Simulation summary

KGaSb4 (Pnma); r2SCAN+rVV10; heat of formation: -0.31 eV atom⁻¹
Al2MgGeN4 (I-42m, tetragonal); r2SCAN+rVV10; heat of formation: -1.20 eV atom⁻¹
Pt3TiS4O16 (P1, triclinic); r2SCAN; heat of formation: -1.19 eV atom⁻¹
ordered Cd0.8Zn0.2O (R3m, rhombohedral); r2SCAN; heat of formation: -1.22 eV atom⁻¹
Ba7Sr8GeO32 (P1, triclinic); r2SCAN; heat of formation: -1.96 eV atom⁻¹
TcCd15O8Te8 (C2, monoclinic); r2SCAN; heat of formation: -0.72 eV atom⁻¹
Al2CaSb2O7 (R32, rhombohedral); r2SCAN; heat of formation: -2.51 eV atom⁻¹
CaLa5S8 (I-4); r2SCAN+rVV10; heat of formation: -2.51 eV atom⁻¹
Cu3In3O8 (P21/c); r2SCAN; heat of formation: -1.29 eV atom⁻¹
BaNiSi2 (Cmcm); r2SCAN; heat of formation: -0.57 eV atom⁻¹
KSbO3 (Fd-3m, cubic); r2SCAN+rVV10; heat of formation: -1.82 eV atom⁻¹
AlGa2N3 (Imm2, orthorhombic); r2SCAN; heat of formation: -0.96 eV atom⁻¹